Computed values

Q: What does DFT-PBEsol give for a Pb substitutional on Ge in ordered NiGe₀.₂₅Si₀.₇₅ [R3, no. 146] (1 in 4)?
A: The substitution energy is 2.2 eV.

Q: What does DFT-PBE give for ordered Mg₀.₆Zn₀.₄O [C2/m, no. 12] (remark: doubtful: it includes the strain energy of another functional's geometry)?
A: The formation energy is -2.2 eV/atom.

Task: estimate the DFT (LDA) result for rhombohedral aluminum carbide.
Answer: lattice constant a 3.312 Å and lattice constant c 24.77 Å
When Al4C3 (R-3m) is measured, a = 3.329, c = 24.933 Å (D7_1).

Task: estimate the revPBE result for a nanosheet of ZrSnS₄ [P2/m, no. 10] (3 layers).
Answer: electron affinity 6.4 eV

Task: estimate the DFT (LDA) result for the Hg₄ZnSeTe₄ (11-20) surface [R3m, no. 160] (4.5 Å film).
Answer: electron affinity 3.7 eV

Q: What does DFT-PBE give for Mg₂Si (magnesium silicide) [Fm-3m, no. 225]?
A: The computed band gap is 0.2 eV.
As measured, it has a band gap of 0.78 eV (antifluorite, indirect, extrapolated to 0 K, electrical measurements).

Task: estimate the PBE+D3(BJ) result for a nanosheet of HfZrN₂I₂ [R3m, no. 160] (2 layers).
Answer: computed smallest direct gap 1.901 eV

Task: estimate the PET-OMat-S (machine-learned potential) result for a Cd substitutional on Ga (site 3 of 5) in InGa₅P₆ [P3m1, no. 156] (1 in 15).
Answer: substitution energy 1.1 eV

Q: What does DFT-r2SCAN give for the SnGeSb₂Te₅ (010) surface [Cm, no. 8] (6.2 Å film)?
A: The ionization potential is 4.6 eV.

Task: estimate the DFT-PBE result for the wurtzite aluminum nitride (10-10) surface (8.1 Å film).
Answer: surface energy 2.1 J/m2

Q: What does LAK give for Ni (nickel) [Fm-3m, no. 225]?
A: The magnetic moment is 0.8 μB/atom.
In the lab, it shows a saturation moment per atom of 0.6 μB (bulk value).

Task: estimate the DFT-PBE result for an O substitutional on N (site 1 of 6) in YAl₃In₂N₆ [P3m1, no. 156] (1 in 24) (remark: doubtful: it includes the strain energy of another functional's geometry).
Answer: substitution energy -2.3 eV

Q: What does DFT-HSE06 give for the ordered Ga₀.₄Al₀.₆As (11-20) surface [Cm, no. 8] (6.0 Å film)?
A: The electron affinity is 4.7 eV.

Q: What does rVV10 give for a sheet of TiS3 [P21/m] (2 layers)?
A: The electron affinity is 5.2 eV.

Task: estimate the DFT-r2SCAN result for an In substitutional on Rh (site 1 of 2) in Rh₃IrO₈ [C2/m, no. 12] (1 in 6).
Answer: density of states within about 0.4 eV of the Fermi level 0.532 states/eV per atom

Task: estimate the PET-MAD-S 1.6 (machine-learned potential) result for Sn₂Si₉Ge [Fmm2, no. 42].
Answer: bulk modulus 71 GPa

Q: What does GFN1-xTB (tight binding) give for Cl substituting for S (next to 3 Nb) in NbMoS4 [P-6m2] (1 in 16)?
A: The density of states within about 0.4 eV of the Fermi level is 0.402 states/eV per atom.

Task: estimate the DFT (LDA) result for the α-lithium gallate (11-20) surface [R-3m, no. 166] (5.8 Å film).
Answer: ionization potential 6.3 eV

Task: estimate the rev-vdW-DF2 result for a Nb substitutional on W in WTaTe₄ [P-6m2, no. 187] (1 in 4).
Answer: lattice constant a 3.623 Å, lattice constant c 13.83 Å, mean distance from the doped site to its 6 nearest neighbours 2.788 Å and change in volume per atom 0.001 %

Q: What does B3LYP give for a nanosheet of GeBiSbTe₄ [R3m, no. 160] (1 layer) (remark: doubtful)?
A: The electron affinity is 4.0 eV.

Q: What does DFT-r2SCAN give for the (110) surface of Ru2Cu3Al5 [C2/m] (11.9 Å film)?
A: The work function is 4.6 eV.

Q: What does DFT-PBEsol give for the CeCuSb₂ (100) surface [P4/nmm, no. 129] (8.7 Å film)?
A: The mean distance to the nearest neighbour is 2.791 Å, the distance between the film's outermost nuclei is 6.745 Å and the shortest distance between two atoms is 2.538 Å.

Q: What does DFT-PBEsol give for Si₇P [R-3m, no. 166] (close pair) (remark: doubtful)?
A: The interaction energy of the pair (negative for attraction) is 0.191 eV.

Q: What does HSE06@PBE give for the In₂GaN₃ (100) surface [Cmc2₁, no. 36] (5.2 Å film)?
A: The electron affinity is 4.6 eV.

Task: estimate the PET-OMat-S (machine-learned potential) result for CoCu₂ [I4/mmm, no. 139].
Answer: lowest optical phonon at the zone centre (negative if imaginary) 146.3 cm⁻¹

Q: What does PET-OMat-S (machine-learned potential) give for Cs₅KTe₂H₂ [I4/mmm, no. 139] (remark: doubtful: the cell and its end members may not have kept one structure)?
A: The energy of mixing from K3TeH and Cs3TeH in the Pm-3m structure is 9.469 meV/atom.

Task: estimate the DFT-r2SCAN result for the (100) surface of titanium dioxide(B) [C2/m, no. 12] (11.5 Å film).
Answer: ionization potential 7.8 eV
In the lab, TiO2 (phase not stated) shows an ionisation energy of 7.3 eV.

Task: estimate the DFT-PBE result for a P substitutional on Ge in zinc-blende Sn₀.₅Ge₀.₅ (6.25% P).
Answer: density of states within about 0.4 eV of the Fermi level 0.132 states/eV per atom

Task: estimate the DFT-r2SCAN result for an As substitutional on Te in Cs₃TeF [Pm-3m, no. 221] (1 in 7).
Answer: net spin moment of the cell 1 μB and largest spin moment on one atom 0.750 μB

Task: estimate the HSE03 result for a nanosheet of ordered Sb₂Se₁.₅Te₁.₅ [P2/m, no. 10] (2 layers).
Answer: computed smallest direct gap 0.478 eV

Task: estimate the DFT-PBEsol result for a Bi substitutional on Te (next to 1 Mo and 2 W) in W₃MoSe₄Te₄ [Pmm2, no. 25] (12.5% Bi).
Answer: computed widest gap near the Fermi level 0.580 eV and computed gap between filled and empty levels 0.000 eV

Q: What does DFT (LDA) give for a Hf substitutional on Sn in CsRbSnI₆ [F-43m, no. 216] (1 in 4) (remark: doubtful: it includes the strain energy of another functional's geometry)?
A: The substitution energy is -3.0 eV.